DFT results

α-cristobalite SiO2(101) with 4.9 single silanols per nm², loss peak (mostly the O-H stretch of weakly hydrogen-bonded OH bonded to Si; the higher in wavenumber of 2 such) in the infrared difference spectrum (after less before, reacting groups only, field normal to the surface, 20 cm-1 line width) of the step O-H* + Si(nPr)Cl3 → O-Si(nPr)Cl2* + HCl, 1.6 nm² cell by r2SCAN+rVV10 (remark: not checked against measurements; the product may have lower forms) → IR intensity loss per cell (equivalent single line of the same peak height) 6.0 km/mol